{"formula": "CMn2", "sg": "Pnnm, No. 58", "xc": "MACE-MPA-0 (machine-learned potential)", "lowest optical phonon at the zone centre (negative if imaginary) [cm⁻¹]": 129.4}
{"formula": "AlHO3Sr2", "sg": "I4mm, No. 107", "case": "under 6 GPa pressure", "xc": "HSE06 hybrid DFT", "theoretical smallest direct gap [eV]": 6.076}
{"formula": "Ba3FeNb2O9", "sg": "P-3m1, No. 164", "xc": "MACE-MPA-0 (machine-learned potential)", "volume [Å³ per atom]": 15}
{"formula": "ordered Sc0.75Al0.25N", "sg": "Pm-3m, No. 221", "case": "under 8 GPa pressure", "xc": "HSE06 hybrid DFT", "volume [Å³ per atom]": 10}
{"formula": "fluorite-type In2Pt", "xc": "HSE06 hybrid DFT", "formation energy [eV per atom]": -0.6}
{"formula": "BaSeO3", "sg": "P21/m", "xc": "r2SCAN meta-GGA", "bulk modulus [GPa]": 51}
{"formula": "AlTa4W5", "sg": "P4/mmm, No. 123", "case": "(001) plane strained biaxially by -1%", "xc": "r2SCAN meta-GGA", "strain normal to the (001) plane [%]": 1.004}
{"formula": "ZnAl2GeN4", "sg": "Pm", "xc": "HSE06 hybrid DFT", "mean distance from the Ge site to its 4 nearest neighbours [Å]": 1.870}